First-principles data

Within AM05, CdZrN2 [R-3m] is found to have a mean electron mass of 0.82 electron masses.
Within r²SCAN, SnCdNaKS4 [I-4, No. 82] is found to have a mean electron mass of 0.32 electron masses.
Al5As2Sb3 [Imm2, No. 44] was studied in r²SCAN, where its mean electron mass equals 0.35 electron masses.
Within mTASK, the calcium gold nitride Ca2AuN [R-3m, No. 166] is found to have a mean electron mass of 0.19 electron masses.
SnSi4O9 [C2, No. 5] was studied in mTASK (remark: doubtful), where its mean electron mass equals 1.60 electron masses.
CuCNO [P6_3mc, No. 186] was studied in r²SCAN, where its mean electron mass equals 0.65 electron masses.
Within GLLB-SC, MgCd4ZnTe6 [P3m1] is found to have a mean electron mass of 0.11 electron masses.
Within PBEsol, YSc2In3N6 [P-3m1] is found to have a mean electron mass of 0.35 electron masses.
HgBe4SSe4 [R3m] was studied in r²SCAN, where its mean electron mass equals 0.31 electron masses.
Within mBEEF, the gallium scandium indium nitride GaScInN3 [Imm2, No. 44] is found to have a mean electron mass of 0.16 electron masses.
the magnesium zinc selenide MgZn3Se4 [P-43m, No. 215] was studied in LDA, where its mean electron mass equals 0.11 electron masses.
Within PBEsol, the magnesium vanadium oxide Mg3VO4 [P2/c, No. 13] is found to have a mean electron mass of 0.37 electron masses.